Compound & Symmetry & System & Method & Plasma frequency of the conduction electrons [eV] \\
\hline
Ca2CuTa3N6 & R-3m & - & r2SCAN+rVV10, from the optical spectrum & 4.24 \\
Fe7Ni3 & C2/m & - & r2SCAN, from the optical spectrum & 6.34 \\
Rb14Cu30Au15 & #123 & wavelength: 633, thickness: 10 & r2SCAN, from the optical spectrum & 3.27 \\
ZnSb3O8 & P-421m & - & r2SCAN, from the optical spectrum & 2.13 \\
Y3Ge7 & Cmmm & - & r2SCAN, from the optical spectrum & 4.53 \\
SrY5P2S4 & #194 & - & r2SCAN, from the optical spectrum & 4.02 \\
MgAuGa & #129 & - & r2SCAN, from the optical spectrum & 7.20 \\
CaHf2N3 & #12 & - & r2SCAN, from the optical spectrum & 5.12 \\
Ca5Al6 & Cmmm & - & r2SCAN, from the optical spectrum & 4.31 \\
Li3BC2 & #8 & - & r2SCAN, from the optical spectrum & 5.29 \\
L12 Fe3Ga & #221 & - & r2SCAN, from the optical spectrum & 3.69 \\
Ca4NdO5 & #12 & - & r2SCAN, from the optical spectrum & 2.95 \\
Ge3Te2Cl6 & P-3 & wavelength: 555, thickness: 200 & PBEsol, from the optical spectrum & 1.76 \\
Ca4BiO3 & P63/mmc & - & r2SCAN, from the optical spectrum & 3.46 \\
Ba2Sr2Bi3SnO12 & R-3 & - & r2SCAN+rVV10, from the optical spectrum & 2.09 \\
Ca5BiO5 & #123 & - & r2SCAN, from the optical spectrum & 4.37 \\
MgCoGa2 & #139 & - & r2SCAN+rVV10, from the optical spectrum & 4.52 \\
Bi8Te & #62 & wavelength: 633, thickness: 10 & r2SCAN+rVV10, from the optical spectrum & 1.29 \\
LiGa2 & #74 & - & r2SCAN, from the optical spectrum & 5.51 \\
Pd4S & #114 & - & r2SCAN, from the optical spectrum & 2.66 \\
Na2Zn11Al6 & #166 & wavelength: 633, thickness: 10 & PBEsol, from the optical spectrum & 5.04 \\
In2MoS2 & #187 & - & r2SCAN, from the optical spectrum & 6.03 \\
NaLa3O4 & #221 & - & r2SCAN, from the optical spectrum & 4.80 \\
Mg4Hg2CdGa & #140 & - & r2SCAN, from the optical spectrum & 6.20 \\